First-principles data

LDA run on Hf4CN [Cmmm] (remark: doubtful: it includes the strain energy of another functional's geometry) finished: formation energy = -1.18 eV/atom
r²SCAN run on Ir6Rh6Ti3Al [Fmm2] finished: formation energy = -0.66 eV/atom
SevenNet-0 (machine-learned potential) run on OsRu8As6 [R-3] finished: bulk modulus = 180 GPa
r2SCAN+SOC run on TaMo [I4/mmm], (110) surface, 4.8 Å film finished: work function = 3.65 eV
HSE12 run on Sc6IrSb2(10-10) [P-62m], 19.8 Å film (remark: doubtful: it includes the strain energy of another functional's geometry) finished: surface energy = 0.93 J/m2
HSE06 run on vacancy-ordered double perovskite rubidium hexachlorotitanate(IV) [Fm-3m] finished: calculated band gap = 3.60 eV
PBEsol run on Sc2SbS [R-3m] finished: density of states within about 0.2 eV of the Fermi level = 0.472 states/eV per atom, mean Fermi velocity = 4.740 10⁵ m/s, shear modulus (Hill average) = 50.75 GPa, Young's modulus (Hill average) = 127.6 GPa, elastic constant C11 = 142.9 GPa, elastic constant C12 = 42.84 GPa
PBEsol run on scheelite-type ScVO4 [I41/a], (001) surface, 7.9 Å film finished: ionization energy = 7.78 eV
LDA run on geikielite (magnesium titanium trioxide), (10-11) surface, 16.7 Å film finished: ionization energy = 6.55 eV
HSE06 run on Mn9Si2Ge [P-3m1] (remark: doubtful) finished: formation energy = 0.05 eV/atom
WC run on Ca2AlF8 [C2/m], (100) surface, 8.8 Å film finished: density of states within about 0.2 eV of the Fermi level = 0.943 states/eV per atom
PBEsol run on NbTl2F4 [Fmmm] finished: density of states within about 0.4 eV of the Fermi level = 0.676 states/eV per atom